Simulation summary

orthorhombic black P by optB88-vdW → density of states within about 0.2 eV of the Fermi energy 0.018 states/eV per atom
ordered LaAl$_{0.5}$Ga$_{0.5}$ (space group Amm2), keeping the La$_2$AlSi lattice by HSE → density of states within about 0.2 eV of the Fermi energy 0.628 states/eV per atom, average v$_F$ 2.708 10⁵ m/s
RuW$_5$ (space group Cmmm) by HSE → density of states within about 0.2 eV of the Fermi energy 0.611 states/eV per atom
MnPdNi2 (space group P4/mmm) by r2SCAN+SOC → density of states within about 0.2 eV of the Fermi energy 0.571 states/eV per atom, largest on-site spin moment 3.836 μ_B, maximum on-site orbital magnetic moment (absolute value) 0.042 μ_B
MoAs (space group Cmcm) by DFT-LDA → density of states within about 0.2 eV of the Fermi energy 0.901 states/eV per atom, average v$_F$ 4.048 10⁵ m/s
Pd$_3$Te$_2$ (space group R32) by DFT-LDA → density of states within about 0.2 eV of the Fermi energy 0.319 states/eV per atom
Zn$_6$CuPd$_2$ (space group P$\bar{6}$2m) by vdW-DF3-opt2 → density of states within about 0.2 eV of the Fermi energy 0.261 states/eV per atom
BaAu (space group P63/mmc) by r²SCAN → density of states within about 0.2 eV of the Fermi energy 0.613 states/eV per atom, average v$_F$ 4.303 10⁵ m/s
ZrTiCN (space group R3m) by PBEsol+SOC → density of states within about 0.2 eV of the Fermi energy 0.312 states/eV per atom, average v$_F$ 6.464 10⁵ m/s
B2 GaCo (space group Pm$\bar{3}$m), uniaxial strain ∥ [001]: +2%, transverse dimensions constant by SG4 (remark: doubtful: the average over energy may be far from the value at the Fermi level itself, and can even change the other way) → density of states within about 0.2 eV of the Fermi energy 0.669 states/eV per atom, average v$_F$ 2.707 10⁵ m/s
HgO (space group P6$_3$mc), keeping the CdO lattice by SCAN+rVV10 → density of states within about 0.2 eV of the Fermi energy 0.080 states/eV per atom
Pd$_2$Pt (space group Cmcm), -3% axial strain in the [001] direction by r²SCAN → density of states within about 0.2 eV of the Fermi energy 1.766 states/eV per atom, strain energy 2.526 meV atom⁻¹, uniaxial stress (tension positive) -1.829 GPa